{"formula": "TiSTe", "sg": "P3̄m1", "xc": "rVV10", "remark": "without LO-TO splitting", "top zone-centre optical mode [1/cm]": 331}
{"formula": "RbNa₂As", "sg": "R3̄m", "xc": "DFT-PBEsol", "formation energy per atom [eV/atom]": -0.32}
{"formula": "Pb₃CdSe₄", "sg": "C2/m", "xc": "DFT (LDA)", "cell volume per atom [Å^3/atom]": 25.8}
{"formula": "HfZr₂", "sg": "P6̄m2", "xc": "SCAN", "cell volume per atom [Å^3/atom]": 22.5}
{"formula": "MoP2", "sg": "Cmc21", "case": "-1.5% uniaxial strain along [100], other dimensions held", "xc": "PET-OMat-S (machine-learned potential)", "remark": "without LO-TO splitting", "top zone-centre optical mode [1/cm]": 507}
{"formula": "CdInGaSe₂Te₂", "sg": "C2", "case": "uniaxial strain ∥ [001]: -2.4%", "xc": "DFT-PBEsol", "remark": "doubtful", "static relative permittivity": 12.4}
{"formula": "Zr₂NiSi", "sg": "P2₁/m", "xc": "r2SCAN+rVV10", "formation energy per atom [eV/atom]": -0.74}
{"formula": "Cu₂CdSiS₄", "sg": "I4̄2m", "xc": "SCAN", "remark": "doubtful: it includes the strain energy of another functional's geometry", "formation energy per atom [eV/atom]": -0.65}
{"formula": "MgCdGe₂P₃As", "sg": "P1", "case": "uniaxial strain ∥ [010]: +4.5%", "xc": "DFT-r2SCAN", "lowest zone-center optical phonon frequency (negative if imaginary) [1/cm]": 74.68, "⟨ε_∞⟩": 10.20, "zero-frequency electronic refractive index (directional average)": 3.193}
{"formula": "Hf5SnSe12", "sg": "F222", "xc": "PET-OMat-S (machine-learned potential)", "K_0 [GPa]": 41}
{"formula": "TaPd2", "sg": "Immm", "case": "-2.25% uniaxial strain along [001], other dimensions held", "xc": "rVV10", "near-Fermi-level density of states (DOS, window half-width ≈ 0.2 eV) [states/eV per atom]": 0.609, "average band velocity magnitude at E_F [10⁵ m/s]": 4.983, "strain-induced change in total energy [meV/atom]": 9.028, "applied uniaxial stress (σ > 0 for tension) [GPa]": -8.239}
{"formula": "Au₆SnSb", "sg": "Fm3̄m", "xc": "PET-OMat-S (machine-learned potential)", "remark": "without LO-TO splitting", "top zone-centre optical mode [1/cm]": 115}
{"formula": "InAl₃N₄", "sg": "Amm2", "case": "biaxial ε_∥ = -1.5%, (001) plane", "xc": "DFT-PBEsol", "cell volume per atom [Å^3/atom]": 11.5}
{"formula": "Hf3TaTi6Ir2", "sg": "R3m", "xc": "DFT-PBEsol", "near-Fermi-level density of states (DOS, window half-width ≈ 0.4 eV) [states/eV per atom]": 1.097, "Voigt–Reuss–Hill shear modulus [GPa]": 63.54, "Young's modulus (Voigt–Reuss–Hill average) [GPa]": 168.4, "maximum zone-centre vibrational frequency of the computational cell [1/cm]": 377.6, "energy of mixing ΔE_mix (reference states: Ta₂Ti₃Ir and Hf₂Ti₃Ir, both in space group R3̄m) [meV/atom]": 1.154, "Poisson's ratio (Hill)": 0.325}
{"formula": "GeSn₆C", "sg": "P3m1", "case": "+2.4% (0001) biaxial strain, out-of-plane dimension fixed", "xc": "DFT-PBEsol", "remark": "without LO-TO splitting", "top zone-centre optical mode [1/cm]": 499}
{"formula": "Ga₅In₃N₈", "sg": "P3m1", "xc": "r2SCAN+rVV10", "formation energy per atom [eV/atom]": -0.42}
{"formula": "Ti₂WMoS₂Se₆", "sg": "Pmm2", "xc": "revTPSS", "remark": "doubtful: it includes the strain energy of another functional's geometry", "energy of mixing ΔE_mix (reference states: W₃MoS₂Se₆ and Ti₃MoS₂Se₆, both in space group Pmm2) [meV/atom]": 36.96}
{"formula": "orthorhombic Cu₃Ge", "xc": "DFT-HSE06", "remark": "without LO-TO splitting", "top zone-centre optical mode [1/cm]": 230}
{"formula": "MnSi₂", "sg": "P6₂22", "xc": "DFT-PBEsol", "elastic constant C13 [GPa]": 140.0, "elastic constant C33 [GPa]": 349.6, "elastic constant C44 [GPa]": 78.28, "largest atomic spin magnetic moment [μB]": 1.063, "Poisson's ratio (Hill)": 0.279, "aggregate compressional wave velocity V_P [km s⁻¹]": 8.072}
{"formula": "ScSF", "sg": "P4/nmm", "xc": "DFT-HSE06", "cell volume per atom [Å^3/atom]": 13.7}
{"formula": "In2Ga2SSe3", "sg": "Pm", "case": "-1% biaxial strain in the (001) plane", "xc": "HSE06+D3(BJ)", "cell volume per atom [Å^3/atom]": 24.7}
{"formula": "BeO", "sg": "I4/m", "xc": "r2SCAN50", "calculated energy band gap [eV]": 11.67, "measured": "BeO (P63mc): band gap = 10.4 eV"}
{"formula": "WRh₂Al₃", "sg": "P4/mmm", "xc": "optPBE-vdW", "cell volume per atom [Å^3/atom]": 14.2}
{"formula": "Mn₃CdTe₄", "sg": "P4̄3m", "xc": "PET-OMat-S (machine-learned potential)", "remark": "not the ground state", "speed of sound (shear waves, polycrystal) [km s⁻¹]": 1.582, "Debye temperature from elastic constants [K]": 164.7}